First-principles data

Compound & Symmetry & System & Theory & Near-Fermi-level density of states (DOS, window half-width ≈ 0.2 eV) [states/eV per atom] \\
\hline
SnSi5C2 & Pmm2 & +1.8% shear strain between [010] and [100] & LDA & 0.288 \\